DFT results

Pt1 Sn1 Th1 [F$\bar{4}$3m] | r2SCAN + SOC (remark: The undoped crystal's own electrons and holes change the coefficient by 10 μV/K or more up to 10¹⁸ per cm³ at 600 K and up to 10¹⁹ at 900 K, and the second set's often at heavier doping and lower temperature too. Those values hang on the gap, and on giving electrons and holes the same relaxation time. HSE06 gives these bands a gap of 0.95 eV) | undoped electrical conductivity over relaxation time at 600 K: 0.016 ×10¹⁸ per Ω m s | undoped electrical conductivity over relaxation time at 900 K: 0.33 ×10¹⁸ per Ω m s
stetindite (CeSiO$_4$), for T = 300 K | r2SCAN meta-GGA | κ$_L$: 11 W/mK | lattice thermal conductivity κ$_{pure}$ of isotopically pure material: 11 W/mK | κ$_L$ at 100 nm grain size: 7.3 W/mK | thermal diffusivity α (lattice only): 4.8 mm²/s | C$_V$: 2.31 MJ/(m³ K) | heat-capacity-weighted anharmonic linewidth-to-frequency ratio in percent: 1.2
hexagonal delafossite CuScO$_2$, electron transport | r2SCAN + SOC | Seebeck coefficient at 900 K and a carrier concentration of 1e+18 cm⁻³: -783 μV/K | Seebeck coefficient at 900 K and a carrier concentration of 1e+19 cm⁻³: -585 μV/K | Seebeck coefficient at 900 K and a carrier concentration of 1e+20 cm⁻³: -389 μV/K | Seebeck coefficient at 900 K and a carrier concentration of 1e+21 cm⁻³: -204 μV/K
Cs1 Dy1 S4 Si1 [P2$_1$2$_1$2$_1$] | r2SCAN and r2SCAN+rVV10 (remark: signs depend on the cell's orientation) | ionic Pockels coefficient r52: 0.53 pm/V | ionic Pockels coefficient r63: 0.16 pm/V | ionic Pockels coefficient r41: 0.10 pm/V